crystal & space group & system & functional & remark & result \\
\hline
loss of one F atom from adsorbed BF$_2$ to the Rh(111) surface, leaving BF* and F* & - & - & harmonic transition-state theory on optB88-vdW//rev-vdW-DF2 & the same calculation in rev-vdW-DF2 missed its lab check on barriers & log10(k$_f$/s⁻¹) at 200 °C 2.8; log10(k$_f$/s⁻¹) at 300 °C 4.5; log10(k$_f$/s⁻¹) at 400 °C 5.7; log10 of the backward rate constant in site⁻¹ s⁻¹ at 300 °C and unit coverages 9.3 \\
V_O containing one H in a-InGaZnO$_4$ & - & average of 3 sites, each surrounded by 1 Ga + 2 Zn & HSE & a learned potential made the glass; not checked against measurements; leaves out levels buried in the valence band; some of its traps are shallow in r2SCAN, and may ionise in a larger cell & E$_{KS}$ − E$_{CBM}$ for the filled defect level, q = -1 -0.91 eV \\
an extra H atom in amorphous Cu50Zr50 & - & in one cell, at the highest saddle of the easiest endless path, with nearby atoms Cu 1.72, Zr 2.03, Zr 2.05, Zr 2.53 Å away & r²SCAN & a learned potential made the glass & imaginary vibrational frequency of H in the fixed host (lowest of three modes) 540 cm⁻¹; median of the three hydrogen vibration frequencies in the frozen-host approximation 844 cm⁻¹; frequency of the highest of three localized H vibrations with the host held fixed 1541 cm⁻¹ \\
gas-phase reaction NiHBr → Ni + HBr & - & - & ωB97M-V//PBE0-D3(BJ) & not checked against measurements; the saddle lies below the separated products; the program warned about an electronic state & single-step enthalpy barrier at 298 K 178.1 kJ mol⁻¹; ΔG^‡ for one step at 298 K, 1 bar 178 kJ mol⁻¹; ΔG^‡ for one step at 500 K, 1 bar 178 kJ mol⁻¹; ΔG^‡ for one step at 700 K, 1 bar 179 kJ mol⁻¹ \\
AlFI* ⟶ AlI* + F* at the Al-terminated (110) facet of γ-phase TiAl & - & - & harmonic transition-state theory on rev-vdW-DF2 & this method missed its lab check on barriers & log10(k$_f$/s⁻¹) at 200 °C 7.3; log10(k$_f$/s⁻¹) at 300 °C 8.3; log10(k$_f$/s⁻¹) at 400 °C 9.0; log10 of the backward rate constant in site⁻¹ s⁻¹ at 300 °C and unit coverages 11.0 \\
ferroelectric orthorhombic HfO$_2$ & - & W interstitial defect (W$_{i}$) & r2SCAN with HSE06 band edges & a lower state may be missing; an unsure finite-size correction; a charge may not be stable & zero-phonon transition energy for electron capture by the q = +4 defect 3.52 eV; Franck–Condon shift for electron capture at charge +4 1.00 eV; ⟨ħω⟩ (e⁻ capture, initial q = +4) 75 meV; lower bound on the electron–phonon coupling strength (Huang–Rhys S) for electron capture at defect charge +4 13.4; classical activation energy for non-radiative electron capture by a centre of charge +4 1.58 eV; full width at half maximum of the emission band at 300 K for electron capture at charge +4 0.68 eV \\
reaction Ru(EtCp)2* → Ru(cyclo[C(CHCH3)CHCHCHCH])(EtCp)* + H* on Ru(0001) precovered with 5.0 H per nm² & - & 1.59 nm² surface supercell & RPBE//rev-vdW-DF2 & the search may have missed a lower arrangement of the layer; the reactant is unbound in this method, so this means little & activation energy from the adsorbed reactant 0.81 eV \\
zircon-type HfSiO$_4$ & - & Mg hopping between interstitial positions, path: the lowest for long-range travel along one line, charge +2 & GGA-PBEsol & not checked against measurements & lowest principal value of the elastic dipole difference, saddle point minus orientation-averaged ground state (positive = expansive) -1.2 eV; intermediate principal value of the saddle-point elastic dipole tensor relative to the orientation-averaged ground state (positive = expansive) 2.3 eV; ΔP$_{max}$, largest principal elastic dipole of the transition state after subtracting the orientation-averaged ground-state dipole (positive for dilatation of the crystal) 3.6 eV \\
conversion of cyclo[C(CH$_2$CH$_3$)(SiH$_2$)CHCHCHCH](ads) to EtCp(ads) and SiH$_2$(ads) on δ-Ni$_2$Si(100) terminated by nickel (cell setting b < a < c) & - & - & harmonic transition-state theory on RPBE//rev-vdW-DF2 & - & log10(k$_f$/s⁻¹) at 200 °C 4.2; log10(k$_f$/s⁻¹) at 300 °C 5.9; log10(k$_f$/s⁻¹) at 400 °C 7.1; log10 of the backward rate constant in site⁻¹ s⁻¹ at 300 °C and unit coverages 3.6 \\
aqueous cleavage of the Ge-H bond of GeH(GeH3)2-H (a cluster model of germanium) by F⁻ with NH4⁺ & - & direct mechanism with no adduct intermediate, 3 additional explicit waters, preformed etchant complex at 1 mol/L & LC-ωPBE-D3(BJ)/SMD//B3LYP-D4 & this method missed its lab check & relative Gibbs energy of the pre-reactive complex (25 °C, separated reactants as zero) 23.8 kJ mol⁻¹; activation free energy ΔG‡ for Ge–H scission with Ge–F bond formation and H transfer at 25 °C (referenced to infinitely separated reactants) 152.0 kJ mol⁻¹; Gibbs energy ΔG of the post-reactive complex relative to the reactants at infinite separation (25 °C) 50.4 kJ mol⁻¹ \\
the reaction MoOCl3(g) + 3/2 CH3OH(g) → Mo(s) + 3/2 HCHO(g) + 1/2 O2(g) + 3 HCl(g) & - & - & CCSD(T) with measured sublimation enthalpies & - & enthalpy of reaction at 298 K 3.27 eV \\
SiO$_2$(101) (α-cristobalite, 4.9 single silanols/nm²) & - & reaction O-InMe2* + H → O-InMe(CH2)* + H2 (hydrogen abstraction by a radical; following O-H* + InMe3 → O-InMe2* + CH4; the grafted In is bonded to one O and one OH of the surface), 1.63 nm² surface cell & rev-vdW-DF2//r2SCAN+rVV10 & not checked against measurements; no other adsorption site was searched & reactant E$_{ad}$ (negative for exothermic adsorption) -0.01 eV \\
dissociative electron ionisation of an isolated SiFClBr molecule giving neutral SiFBr, Cl⁺ and 2 outgoing electrons & - & - & CCSD(T)//ωB97X-D3(BJ) & not checked against measurements & thermochemical onset at 0 K 15.62 eV \\
gaseous SnCl2(OMe2) & - & name: dichloro(dimethyl ether)tin & ωB97M-V without VV10//ωB97X-D3(BJ) & not checked against measurements & α$_{iso}$ (static, electronic) 15.2 Å^3 \\
wurtzite AlN co-doped with Mg (8.33% of cation sites) and Sn (8.33% of cation sites) & - & cell and ions relaxed to zero stress, single Al$_{40}$Mg$_4$Sn$_4$N$_{48}$ SQS cell & r²SCAN & the same calculation in HSE06 missed its lab check & calculated band gap E$_g$ (counting any defect levels) 2.88 eV \\
wurtzite Al0.67Sc0.33N with Y on 8.33% of the cation sites & - & (0001) film at 0% biaxial strain, one quasi-random Al28Sc16Y4N48 cell & r²SCAN & not checked against measurements & a-axis length 3.329 Å; c-axis length 5.042 Å \\
Σ13 (431)[-111] symmetric tilt grain boundary in diamond-cubic Ge & - & - & GGA-PBEsol & not checked against measurements & grain boundary energy per unit area 0.431 J/m² \\
L12 Al$_3$Sc & Pm$\bar{3}$m & - & HSE & not checked against measurements & specific Sharvin conductance, (001) plane 0.577 ×10¹⁵ S/m²; specific Sharvin conductance, (110) plane 0.566 ×10¹⁵ S/m²; specific Sharvin conductance, (111) plane 0.540 ×10¹⁵ S/m²; direction-averaged specific Sharvin conductance 0.564 ×10¹⁵ S/m² \\
β-Si$_3$N$_4$(0001) surface with 6.0 NH$_2$/nm² and 6.0 NH/nm² & - & reaction N-H* + Si2Cl6 → N-SiCl3* + SiHCl3 (first ligand exchange; SiCl3 = trichlorosilyl), surface cell area 1.50 nm² & transition-state theory on HSE06-D3(BJ)//r2SCAN+rVV10 & r2SCAN+rVV10 missed its lab check on barriers; a higher saddle may lie on the way & common logarithm of the barrier-crossing frequency per free site, in s⁻¹, from the gas at 1 Torr and 200 °C -1.5; common logarithm of the barrier-crossing frequency per free site, in s⁻¹, from the gas at 1 Torr and 300 °C -1.3; common logarithm of the barrier-crossing frequency per free site, in s⁻¹, from the gas at 1 Torr and 400 °C -1.1 \\
gaseous SiHClBr & - & name: bromochlorosilyl radical & ωB97X-D3(BJ) & - & Hirshfeld charge of the silicon atom 0.25 e; Hirshfeld charge of the hydrogen atom -0.05 e; Hirshfeld charge of the chlorine atom -0.11 e; Hirshfeld charge of the bromine atom -0.09 e; Hirshfeld spin on Si 0.70; Hirshfeld spin on H 0.07 \\
ruthenium at the coincidence-lattice interface of copper (111) with the nitrogen-terminated (0001) face of WC-type TaN & - & Γ = 1/0.66 atoms/nm², 4:3 interface supercell, twisted by 30°, TaN lattice strained -0.6% and -0.6% & GGA-PBEsol & not checked against measurements; an idealized interface, with no sites tried inside the TaN & E$_{seg}$ at the most favorable segregation site, relative to a substitutional site in bulk Cu (negative if bound) -0.31 eV \\
Au_3 cluster on hydroxylated α-Al$_2$O$_3$(0001) with 15.3 bridging OH groups per nm² & - & lowest-energy isomer identified, without surface reaction & rev-vdW-DF2 & the same calculation in r2SCAN+rVV10 missed its lab check & E$_b$/n relative to isolated adatoms (positive = attractive) 0.98 eV; adatom detachment energy (one atom, final state an isolated adatom) 0.71 eV; formation energy per atom with respect to bulk metal 1.58 eV; binding energy per atom relative to free atoms (positive = bound) 1.79 eV \\
the gas-phase ion-pair formation e⁻ + BCl(NMe3) → BCl⁻ + NMe3⁺ + e⁻ & - & - & CCSD(T)//ωB97X-D3(BJ) & not checked against measurements & thermochemical onset at 0 K 8.49 eV \\
wurtzite ZnO & - & substitutional P on the O site (PO), [defect] = 1×10²⁰ cm⁻³, q = -1, ignoring scattering from mobile carriers & PBEsol (partly with r2SCAN force constants) + T-matrix and Boltzmann transport & the same calculation in r2SCAN missed its lab check on dopants that give free carriers; the change in the bonds probably reaches beyond the atoms calculated; the longest shear waves are probably too slow & average phonon-defect relaxation rate 1/τ at 0.5 THz, mass mismatch only 0.00065 ns⁻¹; average phonon-defect relaxation rate 1/τ at 1 THz, mass mismatch only 0.0096 ns⁻¹ \\
ZrSiO4 & I41/amd & Hf on Zr's site & r2SCAN with HSE06 band edges & - & only stable charge state q 0.00 e \\
β-Ga$_2$O$_3$ & - & F interstitial defect (F$_{i}$), defects of charge -1, no scattering by free electrons or holes, mean over crystal directions & PBEsol (partly with r2SCAN force constants) + T-matrix and Boltzmann transport & the same calculation in r2SCAN missed its lab check on dopants that give free carriers; the defect's scattering is probably a little low & 300 K lattice thermal conductivity at a defect density of 1E17 cm-3 17.0 W/(m·K); lattice component of the thermal conductivity at 300 K with 1 × 10¹⁸ defects per cm³ 16.9 W/(m·K); κ$_{ph}$ (T = 300 K, n$_{def}$ = 1 × 10¹⁹ cm⁻³) 16.7 W/(m·K); κ$_{latt}$(300 K) at a defect concentration of 1×10²⁰ cm⁻³ 14.7 W/(m·K); lattice thermal conductivity at 300 K for a defect concentration of 1 × 10²¹ cm⁻³ 9.08 W/(m·K) \\
tetragonal (P42/nmc) Hf0.5Zr0.5O2 with Cr on 6.25% of the cation sites and compensating vacancies on 1.56% of the O sites & - & stress-free, one quasi-random Hf15Zr15Cr2O63 cell & r²SCAN & the same calculation in r2SCAN+rVV10 missed its lab check; the tetragonal cell is distorted, and is tetragonal only on average & ΔE relative to the polar Pca2_1 phase 42.8 meV per formula unit \\
Al$_{0.25}$Ga$_{0.75}$N with Si$_3$N$_4$ films on its polar faces & - & N atom (bonded to 3 Si at 1.71 to 1.80 Å; 0.0 Å from the defect's centre; 3.2 Å into the amorphous Si3N4 from the interface at the metal face (0001) of Al0.25Ga0.75N) at an N dangling bond (backed by two Si) (charge -1; 3.2 Å into the amorphous Si3N4 from the interface at the metal face (0001) of Al0.25Ga0.75N) in a stack & HSE06 ΔSCF & atoms' shifts narrowly missed their lab check; one small model of the interface; the defect has rebonded away from its first site; includes this model's interface dipole & ΔE$_B$(N 1s) with respect to the mean E$_B$ inside the Al$_{0.25}$Ga$_{0.75}$N without the defect -0.74 eV \\
an extra Li atom in hydrogenated amorphous silicon carbide (SiC:H) with 42% H & - & charge +1, Fermi level at mid-gap, mean over cells' lowest sites & PBEsol on r2SCAN geometries & not checked against measurements; the glass is a bond-switching model; the glass settled further in some cells & E$_{sol}$ vs. bulk Li 0.01 eV; solution energy relative to a free Li atom -1.67 eV \\
AlN(10-10), with one NH2 on each top Al and one H on each top N, after adsorbing 4.3 HCl per nm² & - & 0.93 nm² cell & r2SCAN+rVV10 & - & number of back bonds broken in the simulation cell 0.0 \\
the gas-phase dissociative ionization e⁻ + BH(NH2)2 → BH(NH2) + NH2⁺ + 2 e⁻ & - & - & CCSD(T)//ωB97X-D3(BJ) & not checked against measurements & thermochemical onset at 0 K 16.60 eV \\
the gas-phase dissociation SiMeF3⁺ → SiMeF2⁺ + F & - & - & ωB97M-V//ωB97X-D3(BJ) & not checked against measurements & dissociation energy (T = 0 K) 2.90 eV \\